First-principles data

Within r2SCAN+rVV10, one HF molecule in a-SiO2 (normal density, bond-switching model) (at one cell's lowest site, centred 2.6 Å from the nearest atom of the undisturbed glass, closest contact H to O 1.66 Å, at rest) (remark: the glass is a bond-switching model) is found to have a net AIM charge on the molecule of -0.04 e, a bond distance within the molecule of 0.955 Å, a max. glass-atom displacement of 0.09 Å and a distortion energy of the glass matrix of 0.07 eV.
One triplet O2 molecule in a-GeS2 (at one cell's lowest site, centred 3.28 Å from the nearest atom of the undisturbed glass, closest contact O to Ge 3.02 Å, at rest) was studied in r2SCAN+rVV10 (remark: a learned potential made the glass; the search can miss sites where the gas takes an electron or reacts), where its net AIM charge on the molecule equals -0.06 e, its integrated spin density on the molecule divided by the free-molecule value equals 0.98, its bond distance within the molecule equals 1.227 Å, its max. glass-atom displacement equals 0.14 Å and its distortion energy of the glass matrix equals 0.01 eV.
One NO molecule in a-SiO2 (1 OH per 6 Si, Si36O75H6 supercell) (at one cell's bottleneck, in a ring of 10 Si and 10 O atoms, centred 2.34 Å from the nearest atom of the undisturbed glass, closest contact N to O 2.51 Å, at the transition state) was studied in r2SCAN+rVV10 (remark: the glass is a bond-switching model; the search can miss sites where the gas takes an electron or reacts), where its net AIM charge on the molecule equals -0.04 e, its integrated spin density on the molecule divided by the free-molecule value equals 0.97, its bond distance within the molecule equals 1.166 Å, its max. glass-atom displacement equals 0.56 Å and its distortion energy of the glass matrix equals 0.20 eV.
Within r2SCAN+rVV10, one N2 molecule in a-Ga2O3 (at one cell's lowest site, centred 0.77 Å from the nearest atom of the undisturbed glass, closest contact N to O 2.48 Å, at rest) (remark: a learned potential made the glass; bonds of the glass change) is found to have a net AIM charge on the molecule of -0.09 e, a bond distance within the molecule of 1.113 Å, a max. glass-atom displacement of 1.87 Å and a distortion energy of the glass matrix of 0.34 eV.
Within r2SCAN+rVV10, one NO molecule in amorphous SiBCN network in which 8% of the atoms are hydrogen (simulation cell Si28B24N54C8H10) (at one cell's bottleneck, in a ring of 2 Si, 5 B, 2 C and 5 N atoms, centred 1.23 Å from the nearest atom of the undisturbed glass, closest contact O to H 1.81 Å, at the transition state) (remark: the glass is a bond-switching model; the search can miss sites where the gas takes an electron or reacts; for the intact gas, which may also react with the glass) is found to have a net AIM charge on the molecule of -0.17 e, an integrated spin density on the molecule divided by the free-molecule value of 0.94, a bond distance within the molecule of 1.183 Å, a max. glass-atom displacement of 0.72 Å and a distortion energy of the glass matrix of 0.56 eV.
One triplet O2 molecule in a-MgAl2O4 (at one cell's lowest site, centred 2.22 Å from the nearest atom of the undisturbed glass, closest contact O to O 2.44 Å, at rest) was studied in r2SCAN+rVV10 (remark: a learned potential made the glass; the search can miss sites where the gas takes an electron or reacts), where its net AIM charge on the molecule equals -0.20 e, its integrated spin density on the molecule divided by the free-molecule value equals 0.93, its bond distance within the molecule equals 1.235 Å, its max. glass-atom displacement equals 0.30 Å and its distortion energy of the glass matrix equals 0.35 eV.
One HF molecule in a-GeSe2 (at one cell's lowest site, centred 2.86 Å from the nearest atom of the undisturbed glass, closest contact H to Se 2.14 Å, at rest) was studied in r2SCAN+rVV10 (remark: a learned potential made the glass), where its net AIM charge on the molecule equals -0.12 e, its bond distance within the molecule equals 0.973 Å, its max. glass-atom displacement equals 0.20 Å and its distortion energy of the glass matrix equals 0.05 eV.
Within r2SCAN+rVV10, one triplet O2 molecule in a-Na2Si2O5 (at one cell's bottleneck, in a ring of 1 Na, 5 Si and 6 O atoms, centred 1.99 Å from the nearest atom of the undisturbed glass, closest contact O to Na 2.40 Å, at the transition state) (remark: a learned potential made the glass; bonds of the glass change; the search can miss sites where the gas takes an electron or reacts) is found to have a net AIM charge on the molecule of -0.16 e, an integrated spin density on the molecule divided by the free-molecule value of 0.94, a bond distance within the molecule of 1.238 Å, a max. glass-atom displacement of 1.82 Å, a distortion energy of the glass matrix of 0.66 eV and a residual strain energy E_strain after removing the gas of 0.20 eV.